First-principles data

## AgBiF6Fr2 in No. 225
r2SCAN results
average Bader volume per Fr atom: 38.3 Å³
average Bader volume per Ag atom: 19.3 Å³
average Bader volume per Bi atom: 16.9 Å³
average Bader volume per F atom: 16.0 Å³

## AgCu2La2 in No. 65
r2SCAN results
free-carrier plasma energy without interband screening: 4.09 eV
minimum unscreened plasma energy over polarizations: 3.85 eV
lowest-energy plasmon: 11.17 eV
plasmonic figure of merit −ε′/ε″ at 633 nm: 0.98
solar absorptance at zero transmittance: 35 %
visible light transmission (VLT) through a 10 nm film: 43 %

## Rh5Zn6 in No. 71
r2SCAN results
electron occupation of the 4d subshell per rhodium atom: 8.8
centre of gravity of the occupied Rh 4d states with respect to the Fermi energy: -1.96 eV
electron occupation of the 3d subshell per zinc atom: 10
centre of gravity of the occupied Zn 3d states with respect to the Fermi energy: -6.79 eV

## Sr2PtAs3 in Fmmm
r2SCAN+rVV10 results
N(E_F) with SOC: 0.32 per eV per atom

## ordered Hf0.5Ti0.5Bi2 in No. 97
r2SCAN+rVV10 results
plasma frequency: 2.41 eV
√⟨v_F²⟩: 4.19 ×10⁵ m/s
ρ_0 × λ: 37.6 ×10⁻¹⁶ Ω m²
lowest plasma frequency ω_p: 2.06 eV
Drude plasma energy (maximum over directions): 2.98 eV
best-axis ρλ: 25.2 ×10⁻¹⁶ Ω m²

## Ga2Ir5Si in No. 55
r2SCAN results
heat of formation: -0.4 eV atom⁻¹

## Ca3Ga2Sn2 in No. 71
r2SCAN results
remark: metallic, and in good metals electrons carry most of the heat
bulk-to-shear modulus ratio: 1.50
longitudinal elastic wave velocity (v_l): 4.46 km s⁻¹
transverse wave speed c_T: 2.65 km s⁻¹
average sound velocity: 2.93 km s⁻¹
θ_D: 290 K
theoretical minimum κ_L: 0.60 W/m-K

## As2HO6P in No. 14
r2SCAN+rVV10 results
average Bader volume per H atom: 1.8 Å³
average Bader volume per As atom: 16.5 Å³
average Bader volume per P atom: 2.8 Å³
average Bader volume per O atom: 15.5 Å³

## MnPt3Sn4Sr2 in No. 115
r2SCAN results
Mn NQCC (absolute value): 2.31 MHz
position of the highest-frequency peak in the manganese NQR spectrum: 0.692 MHz

## CsF8K2U in No. 139
r2SCAN+U results
U magnetic moment: 0.87 Bohr magnetons

## Ca2Pt2Sr in No. 36
r2SCAN results
average QTAIM charge of Sr: 1.35 e
average QTAIM charge of Ca: 1.28 e
average QTAIM charge of Pt: -1.95 e

## Te6V2Zr in No. 12
r2SCAN+rVV10 results
average Bader volume per Zr atom: 14.6 Å³
average Bader volume per V atom: 11.8 Å³
average Bader volume per Te atom: 34.9 Å³

## Mn2O4Sr2Te in No. 62
r2SCAN results
average QTAIM charge of Sr: 1.59 e
average QTAIM charge of Mn: 1.61 e
average QTAIM charge of O: -1.29 e
average QTAIM charge of Te: -1.26 e

## Pt3Rh4W2 in No. 12
r2SCAN results
shortest W–Rh distance: 2.63 Å
shortest Rh–Pt distance: 2.66 Å
shortest W–Pt distance: 2.72 Å

## Cr2NiRu in No. 123
r2SCAN results
average interband ε₂ between 800 and 2500 nm: 46

## CrO6PuSr2 in No. 2
r2SCAN+U shifted to the HSE06 gap results
index of refraction at 589 nm for light polarized perpendicular to the ab-plane: 2.20
refractive index at 589 nm in a direction 16° from the a axis: 2.48
n (λ = 589 nm, E at 16° to b): 2.49

## garnet-type Ge3O12Sr3Y2
r2SCAN results
bulk modulus K: 113 GPa

## CMn2ScSi2Y in No. 8
r2SCAN results
shear modulus G: 69.6 GPa
Young's modulus E: 171 GPa
Poisson ratio: 0.23
volumetric mass density: 4.78 g/cm³
hydrostatic bulk modulus: 105 GPa
universal elastic anisotropy (A_U): 0.60

## LaNiCuAl5 in Imm2
r2SCAN results
average Bader volume per La atom: 22.5 Å³
average Bader volume per Ni atom: 28.5 Å³
average Bader volume per Cu atom: 26.6 Å³
average Bader volume per Al atom: 12.1 Å³

## CeCl4In in No. 15
HSE06 results
theoretical lowest direct bandgap: 4.14 eV

## Pd6SnTi in No. 123
r2SCAN results
worst-axis ρ_0λ: 28.7 ×10⁻¹⁶ Ω m²

## CaGa2Si2 in No. 164
r2SCAN results
lightness (L*): 75
colour parameter a*: 4
CIE 1976 b* coordinate: -7
C*_ab: 8

## C12H13ClO4 in No. 2
r2SCAN+rVV10 results
shortest C–H distance: 1.08 Å
shortest C–O distance: 1.23 Å
C–C nearest-neighbor distance: 1.33 Å
shortest C–Cl distance: 1.76 Å

## platinum sesquisulfide in No. 166
r2SCAN+rVV10 results
wavelength of the dip in reflectivity: 720 nm
minimum reflectance of the dip: 46 %

## Ca2FeAsO6 in P4mm
r2SCAN+U results
antiferromagnetic ordering temperature: 191 K
mean-field estimate of the ordering temperature: 268 K
Weiss temperature θ_W: -274 K
width of the magnon spectrum: 28 meV
maximum magnon propagation speed: 13 km s⁻¹
minimum spin-wave velocity: 9.3 km s⁻¹

## Ga4Pt5Y2 in No. 69
r2SCAN results
free-carrier plasma energy without interband screening: 4.12 eV
minimum unscreened plasma energy over polarizations: 2.49 eV
lowest-energy plasmon: 13.70 eV
plasmonic figure of merit −ε′/ε″ at 633 nm: 0.13
solar absorptance at zero transmittance: 42 %
visible light transmission (VLT) through a 10 nm film: 35 %

## RuCuZn4 in C2/m
r2SCAN results
bulk modulus K: 146 GPa

## Ag3O7P2 in No. 74
r2SCAN results
heat of formation: -1.5 eV atom⁻¹

## Ca3Ga4Ge4 in No. 12
r2SCAN results
average Bader volume per Ca atom: 15.0 Å³
average Bader volume per Ga atom: 22.0 Å³
average Bader volume per Ge atom: 26.9 Å³

## LaSb4ScY2 in No. 10
r2SCAN+rVV10 results
average interband ε₂ between 800 and 2500 nm: 10

## La2O2S3Sn in No. 62
r2SCAN results
average Bader volume per La atom: 19.5 Å³
average Bader volume per Sn atom: 16.8 Å³
average Bader volume per O atom: 13.1 Å³
average Bader volume per S atom: 28.1 Å³

## As4Ni3RhSr2 in No. 115
r2SCAN results
worst-axis ρ_0λ: 47.3 ×10⁻¹⁶ Ω m²